{"compound": "(130)-oriented Ti3P-type Nb3Si surface", "method": "r2SCAN+rVV10", "work function [eV]": 4.0}
{"compound": "(112)-oriented Al2BiP surface", "space_group": "I-42d", "method": "DFT-r2SCAN", "surface energy per unit area [J m⁻²]": 0.8}
{"compound": "CrIrO4", "space_group": "Cmmm", "system": "double counting: following, kelvin: 1000", "method": "r2SCAN+DMFT at 1000 K", "DMFT magnetic-ion character of the band-edge states (lesser of the two edge values, 0 if there is no gap or a broad band defines it) [%]": 0.00}
{"compound": "Bi8InIr7O32", "space_group": "P1", "method": "r2SCANh", "E_f [eV per atom]": -1.0}
{"compound": "chalcopyrite AgGaS2", "space_group": "I-42d", "method": "DD-r2SCANH with spin-orbit coupling", "DD-r2SCANH minimum direct gap minus fundamental gap [eV]": 0.00}
{"compound": "SrPrEuNbO6", "space_group": "P-1", "method": "r2SCAN+rVV10", "E_f [eV per atom]": -3.3}
{"compound": "Li24PbMn3Cl32", "space_group": "I4/mmm", "method": "r2SCAN+U", "remark": "the magnetic order is undecided", "maximum local moment m_max [μ_B]": 4.47, "magnetisation μ_0M [T]": 0.05, "E(lowest non-FM order) − E(FM) [meV per magnetic atom]": -1}
{"compound": "ZrAsSe", "space_group": "P4/nmm", "method": "DFT-r2SCAN", "mean atomic volume [Å³/atom]": 20}
{"compound": "spinel CuIn5S8", "method": "r2SCAN+rVV10", "E_f [eV per atom]": -0.7}
{"compound": "AgBiTe2", "space_group": "R-3m", "method": "DFT-r2SCAN", "crystal density [g/cc]": 8.01, "energy relative to competing phases [meV per atom]": 26, "cohesion energy [eV per atom]": 2.61, "measured": "AgBiTe2 (phase not stated): density = 8.14 g/cm³ (X-ray density)"}
{"compound": "(10-11)-oriented AlB2-type ZrB2 surface", "method": "DFT-r2SCAN", "r2SCAN E_ads(H2, molecular) [eV]": -0.32}
{"compound": "ordered MgTe0.75Se0.25", "space_group": "P-4m2", "method": "r2SCAN+rVV10", "shear modulus [GPa]": 14, "Young's modulus of elasticity [GPa]": 37}
{"compound": "matlockite-type CaClF", "method": "r2SCAN+rVV10", "E_f [eV per atom]": -3.6}
{"compound": "Zr63Os", "space_group": "Im-3m", "method": "DFT-r2SCAN", "remark": "the magnetic order is undecided", "maximum local moment m_max [μ_B]": 0.36, "magnetisation μ_0M [T]": 0.01, "abs((N_↑ − N_↓)/(N_↑ + N_↓)) at E_F [%]": 4}
{"compound": "W2Mn3Si", "space_group": "P63/mmc", "system": "(11-20) surface", "method": "DFT-r2SCAN", "work function [eV]": 4.0}
{"compound": "monoclinic AlNbO4", "space_group": "C2/m", "method": "DFT-HSE06", "theoretical bandgap energy [eV]": 5.1}
{"compound": "tetragonal ZrOS", "method": "DFT-HSE06", "theoretical min. direct gap [eV]": 1.60, "theoretical energy gap including spin-orbit interaction [eV]": 1.55, "crystal density [g/cc]": 5.68, "energy relative to competing phases [meV per atom]": 27, "measured": "ZrOS (cubic, P213): density = 4.87 g/cm³"}
{"compound": "Mg2GaPN4", "space_group": "Pc", "method": "DFT-HSE06", "theoretical min. direct gap [eV]": 5.19}
{"compound": "CuBC4N4", "space_group": "P-43m", "method": "DFT-r2SCAN", "ε_∞": 3.12, "frequency of the lowest-lying optic mode at the zone centre [1/cm]": 83, "highest phonon frequency at Γ with the non-analytical term correction [1/cm]": 2315}
{"compound": "Zr5NbC6", "space_group": "C2/m", "system": "dilute B solute", "method": "DFT-r2SCAN", "ΔH_sol(B on C site) [eV]": 0.13, "E_sol(B_C) at the solubility limit [eV]": 1.07, "relaxation volume of B on the C site [Å³]": 2.6}
{"compound": "(013)-oriented Ti3Ru surface", "space_group": "Immm", "method": "DFT-r2SCAN", "surface energy per unit area [J m⁻²]": 2.3}
{"compound": "MgCo6Ge6", "space_group": "P6/mmm", "method": "DFT-r2SCAN", "crystal density [g/cc]": 8.13, "energy relative to competing phases [meV per atom]": 50, "cohesion energy [eV per atom]": 4.18, "DOS at the Fermi level [per eV per atom]": 0.33}
{"compound": "CdInSbTe", "space_group": "R3m", "system": "neutral v_Te, Te-rich", "method": "r2SCAN+rVV10", "formation energy [eV]": 2.7}
{"compound": "Ca2InAsN4", "space_group": "Pmn21", "method": "a calculation of effective masses (r2SCAN on HSE06's structure, without spin-orbit coupling)", "energy separation between the highest and second-highest valence bands at the VBM k-point [eV]": 0.25}
{"compound": "Ca2Ga2GeO7", "space_group": "Cmm2", "method": "DFT-r2SCAN", "E_f [eV per atom]": -2.5}
{"compound": "(11-1)-oriented Ba3RuO6 surface", "space_group": "P2_1/c", "method": "r2SCAN+rVV10", "surface energy per unit area [J m⁻²]": 0.7}
{"compound": "Zn12WMo11O48", "space_group": "C2", "method": "r2SCANh", "theoretical bandgap energy [eV]": 3.4}
{"compound": "CaMg4Ga2", "space_group": "Cmmm", "method": "DFT-r2SCAN", "bulk modulus B_0 [GPa]": 44}
{"compound": "ScCo2GeC", "space_group": "Cmcm", "method": "DFT-r2SCAN", "shear modulus [GPa]": 75, "Young's modulus of elasticity [GPa]": 199}
{"compound": "K3GdI3Br3", "space_group": "R3", "method": "r2SCAN+rVV10", "bulk modulus B_0 [GPa]": 14}
{"compound": "Sr2PdZn", "space_group": "R3m", "method": "DFT-r2SCAN", "shear modulus [GPa]": 10, "Young's modulus of elasticity [GPa]": 26}
{"compound": "La3Re2O9", "space_group": "P-1", "method": "DFT-r2SCAN", "net spin moment [μ_B/atom]": 0.0}